compound & symmetry & system & functional & remark & result \\
\hline
reaction Si(CH3)3(N(C(CH3)(NCH3))(CH3))* → Si(CH3)2(N(C(CH3)(NCH3))(CH3))* + CH3* on Ir(111) & - & - & optB88-vdW//rev-vdW-DF2 & not checked against measurements & reaction energy (each species adsorbed separately) -1.11 eV \\
Al3Sc & Pm-3m & off-center Rh on Sc's site & LAK + defect scattering theory & not checked against measurements & residual resistivity in the dilute limit 27.5 μΩ cm per at.% \\
substitutional N at the Ni site 2.1 Å below the Al/Ni-terminated NiAl(110) surface & - & relaxed N position: off-site & RPBE on rescaled rev-vdW-DF2 geometries & the same calculation in rev-vdW-DF2 missed its lab check on pure metals; metastable, as the impurity lies lower away from the site & substitution energy (N taken from gaseous NH3 minus 3/2 H2, Ni returned to ferromagnetic solid Ni) 2.62 eV; segregation energy (from the like site 4.2 Å deep, negative if this site is favored) -0.04 eV \\
aqueous-phase silicon–oxygen bond scission by F⁻ in silicon oxynitride modeled as the Si(NH2)2(OH)-OSiH3 cluster & - & 1 M etchant, 3 more waters treated explicitly, associative channel & ωB97M-V/SMD//B3LYP-D4 & this method missed its lab check & gas-phase electronic part of the Gibbs energy barrier at 25 °C -75.5 kJ/mol; continuum solvation part of the Gibbs energy barrier at 25 °C 69.1 kJ/mol; zero-point part of the Gibbs energy barrier at 25 °C 12.4 kJ/mol; thermal enthalpy part of the Gibbs energy barrier at 25 °C -5.7 kJ/mol; entropic (-TΔS) part of the Gibbs energy barrier at 25 °C 67.4 kJ/mol \\
loss of one F atom from adsorbed MoF6 to the Mo(110) surface, leaving MoF5* and F*, at a hydrogen precoverage of 5.3 atoms per nm² & - & 1.12 nm² of surface per periodic cell & RPBE//rev-vdW-DF2 & any barrier to entering the layer is left out; DFT didn't follow the whole path; the saddle is mainly another motion than the bond's breaking; further bonds break past the saddle & energy of the transition state relative to the gas-phase reactant -0.79 eV \\
InGaZnO4 (amorphous) & - & Ga atom (bonded to 4 O; 3.74 Å from the defect) at an O vacancy (charge 0; the missing O was bonded to 3 In and 1 Zn; nearest metals In at 1.7 Å, Zn at 1.7 Å, In at 2.3 Å, In at 2.6 Å and Ga at 3.6 Å) & LAK on r²SCAN geometries & such values missed their lab check; a learned potential made the glass; the sign means little, as η is near 1 & quadrupole coupling C_Q of ⁷¹Ga 9.1 MHz \\
amorphous SiO2 with 4.1 OH per nm² & - & reaction O-H* + Hf(MeCp)2Me2 → O-Hf(MeCp)2Me* + CH4 (Hf(MeCp)2Me2 = dimethylbis(methylcyclopentadienyl)hafnium) at a full inhibitor layer of bis(dimethylamino)dimethylsilane (bound by SiMe2(NMe2)2 + H* → SiC4H12N* + C2H7N; 2.1 per nm²), less one molecule per cell,, 1.45 nm² cell, gas at 10 Pa & transition-state theory on r²SCAN+rVV10 & not checked against measurements; one patch of a glass that a learned potential made; the reference layer relaxed to a lower form; the slab has a lower form; with estimated vibrations & Arrhenius activation energy of the reaction from the adsorbed state (250 °C) 0.82 eV; log10 of the prefactor of the reaction from the adsorbed state in s⁻¹ (250 °C) 11.9; log10 of the rate constant of the reaction from the adsorbed state in s⁻¹ (250 °C) 4.0; log10 of the reverse rate constant in s⁻¹ (250 °C) -8.9; log10 of the reaction probability per collision (250 °C) -7.0 \\
the aqueous oxidation of the Si-Ge bond of Si(OH)3-GeH3 (a cluster model of SiGe) by peracetic acid & - & 3 further explicit waters, etchant at 1 mol/L, multistep oxidation & PBE0-D3(BJ)/SMD//B3LYP-D4 & this method missed its lab check; in ωB97M-V/SMD it lies below a neighboring minimum, so is no barrier from that side & Gibbs energy of the second transition state relative to the separated reactants (H transfer, 25 °C) 53.8 kJ/mol \\
bare Cu2O(111) & - & ordered monolayer of the alcohol C4H10O (R-OH → RO* + H*, R = butyl, H* on a surface anion), 3.23 molecules per nm², 1 per cell & BEEF-vdW on rev-vdW-DF2 geometries & not checked against measurements; a non-stoichiometric surface may be more stable; protons moved, so the layer isn't quite the equation's product; includes a rearrangement of the surface & reaction energy per molecule (from the uncoated surface and the gas, negative if favourable) -1.19 eV \\
gaseous BMeCl2⁻ & - & doublet, anion of: dichloro(methyl)borane & ωB97X-D3(BJ) & the ion is at best metastable & Hirshfeld charge on the B atom -0.14 e; Hirshfeld charge on the methyl ligand -0.26 e; Hirshfeld charge on each Cl atom -0.30 e; Hirshfeld spin population on the B atom 0.67; Hirshfeld spin population on the methyl ligand 0.12; Hirshfeld spin population on each Cl atom 0.10 \\
Al(CH3CH(CH3)O)I* dissociation to AlI* + CH3CH(CH3)O* on γ-TiAl(110) (Al-terminated) & - & - & rev-vdW-DF2 & this method missed its lab check & activation barrier from the adsorbed reactant 0.64 eV \\
individual Al atom on a free-standing 1H-WSe2 monolayer in which O occupies one Se site of the upper Se plane & - & adatom arriving from the upper side, at its relaxed position & r²SCAN+rVV10 & this method missed its lab check & height above the sheet's mid-plane 2.87 Å \\
IrO2(110)-supported Ru_4 cluster (bare support) & - & most favorable adsorption geometry found, cluster unreacted with the surface & PBEsol & the same calculation in r2SCAN+rVV10 missed its lab check; the thin slab distorts & energy per atom relative to the bulk metal 1.56 eV; binding energy per atom against free atoms (positive if bound) 6.20 eV; energy to split into adsorbed clusters of 2 and 2 atoms 1.99 eV \\
CCHCH(O)CCC/Ru(10-11) & - & - & optB88-vdW//rev-vdW-DF2 & the same calculation in rev-vdW-DF2 missed its lab check & formation energy (against CH4(g), H2O(g) and H2(g)) 6.75 eV \\
interstitial H in amorphous In-Zn oxide (In:Zn = 2:1) & - & charge -1, as a hydroxyl whose O is bonded to Zn at 2.00 Å, Zn at 2.08 Å, In at 2.30 Å, with the next O 1.93 Å from H & r²SCAN & a learned potential made the glass; this method's wavenumbers just missed their lab check & harmonic O-H stretch wavenumber 3497 cm-1; O-H bond length 0.976 Å; Bader charge of H 0.57 e \\
A-type La2O3 & - & pair made of a hydrogen interstitial and a hydrogen interstitial (H_{i}–H_{i}), charge +2, at a 4-fold site of O, C1 but nearly Cs symmetry, atom: the other of the defect's two H, with 1 O and 3 La as neighbours & r²SCAN & - & single-atom (Einstein) wavenumber (stiffest axis, with all other atoms held) 3054 cm-1; single-atom (Einstein) wavenumber (middle axis, with all other atoms held) 1167 cm-1; single-atom (Einstein) wavenumber (softest axis, with all other atoms held) 958 cm-1 \\
amorphous In-Zn mixed oxide with a molar In-to-Zn ratio of 1:3 & - & O atom (bonded to 1 In and 3 Zn; 3.05 Å from the defect) at an O vacancy holding two H (charge +2; as one H on metal and a hydroxyl; the missing O was bonded to 1 In and 3 Zn; nearest metals Zn at 2.0 Å, Zn at 2.3 Å, Zn at 2.4 Å, In at 2.4 Å and Zn at 3.2 Å) & HSE06 on r²SCAN geometries & such values missed their lab check; a learned potential made the glass & quadrupole coupling C_Q of ¹⁷O -1.23 MHz \\
N-for-O substitution in amorphous In-Zn oxide with 1 In to every 1 Zn & - & O site, original bond lengths Zn–O 1.95 Å, In–O 2.07 Å, Zn–O 2.08 Å, In–O 2.14 Å & r²SCAN & a learned potential made the glass; not checked against measurements, and a related check on crystals missed; a single hole may be bound too weakly; one site in one model & transition level below conduction band (+1/0) 0.78 eV; transition level below conduction band (0/-1) 0.53 eV; transition level above valence band (+1/0) 0.10 eV; transition level above valence band (0/-1) 0.34 eV \\
Al self-interstitial diffusion along the Σ3 (112)[1-10] symmetric tilt GB in CsCl-type RuAl & - & - & PBEsol & not checked against measurements; the defect's lowest form includes an antisite, and might come apart & segregation energy from the same defect in bulk RuAl (negative if bound) -1.31 eV \\
rupture of the Si–N linkage of Si(NH2)3–NHSiH3 (a molecular model of silicon nitride) by HF and H3O⁺ acting together in water & - & microsolvated by 3 additional H2O, c(preassociated etchant) = 1 mol/L, associative path & PBE0-D3(BJ)/SMD//B3LYP-D4 & this method missed its lab check; the change with temperature is unreliable; probably overstates the barrier, as another protonated group would leave first; another path, with a much lower barrier, may be taken instead; ωB97M-V's Si-N barriers are far below those from measured etch rates & log10 of the Eyring rate per bond in s⁻¹ (80 °C, 1 mol/L of preassociated etchant) 4.5 \\
gaseous MoMeF5⁻ & - & doublet, anion of: pentafluoro(methyl)molybdenum & ωB97X-D3(BJ) & - & Mo-C distance 2.141 Å; shortest Mo-F distance (center to ligand) 1.858 Å; longest Mo-F distance (center to ligand) 1.939 Å; smallest C-Mo-F angle 79 degrees; largest C-Mo-F angle 160 degrees; smallest F-Mo-F angle 81 degrees \\
single Cd atom on free-standing ML h-BN with an B-rich 5-7 tilt grain boundary (B-B bonds, misorientation 21.8°) & - & adatom binding site reached from the lower side & r²SCAN+rVV10 & this method missed its lab check & height above the sheet's mid-plane -3.15 Å \\
gas-phase dissociative electron attachment e⁻ + GaMe2(NC4H8) → GaMe2⁻ + NC4H8 & - & ligand: pyrrolidino & r²SCAN-D4//ωB97X-D3(BJ) & not checked against measurements & thermochemical threshold energy at 0 K 2.23 eV \\
wurtzite ZnO & P63mc, No. 186 & pair made of nitrogen replacing oxygen and sulfur replacing oxygen (N_{O}–S_{O}), charge -1, atom: N with 4 Zn at 1.90 to 1.91 Å, part of the defect & r²SCAN ΔSCF & such values missed their lab check & core-level N 1s binding-energy shift (relative to N on O's site at charge -1) 0.00 eV; initial-state part of the N 1s shift (relative to N on O's site at charge -1) 0.00 eV; final-state (screening) part of the N 1s shift (relative to N on O's site at charge -1) 0.00 eV \\